* Al (Fm-3m), open step along [11-2] on the (111) surface, unreconstructed, one layer high, from the vicinal (465) surface with terraces 14.2 Å wide, for the Al atom with 10 neighbours within 3.41 Å: PBEsol displacement Δz from the ideal bulk site along the outward normal of the vicinal surface 0.19 Å, mean signed deviation of bond lengths from their bulk values 1.2 %
* Co (No. 225), freestanding 0.73-nm-thick (110)-oriented thin film, 6-layer slab at 300 K, current in the [001] direction: PBEsol (remark: not checked against measurements) ballistic Landauer conductance per unit width at μ − EF = -0.2 eV 11.9 G₀/nm, ballistic Landauer conductance per unit width at μ − EF = -0.1 eV 12.4 G₀/nm, ballistic Landauer conductance per unit width at μ − EF = +0.1 eV 13.0 G₀/nm, ballistic Landauer conductance per unit width at μ − EF = +0.2 eV 14.0 G₀/nm
* gas-phase ion-pair formation e⁻ + MgCl(OiPr) → Mg(OiPr)⁺ (rearranged) + Cl⁻ + e⁻: CCSD(T)//ωB97X-D3(BJ) (remark: not checked against measurements) thermodynamic threshold (T = 0 K) 8.38 eV
* hydroxylated anatase TiO2(001) at a terminal OH coverage of 4.7 nm⁻², surface O atom (bonded to 3 Ti; 1.9 Å below the surface's top heavy atom; one of 9 alike): r2SCAN on r2SCAN+rVV10 geometries (remark: the real surface's full reconstruction is left out) Bader charge on O in the ground state -1.20 e, Bader charge on core-ionised O, counting the hole's positive charge -0.77 e, initial-state ΔBE(O 1s) range across like atoms (max − min) 0.20 eV